Calculated properties

SnHgNa2Se3S (P1)
functional: HSE
remark: doubtful: it includes the strain energy of another functional's geometry
energy of mixing from Na2HgSnSe4 and Na2HgSnS4 in the I-4 structure: 1.237 meV/atom